CrFeB8 [P2/m] / LDA (remark: doubtful: it includes the strain energy of another functional's geometry) / FeB4–CrB4 mixing energy (Pnnm endmembers as reference): -4.372 meV per atom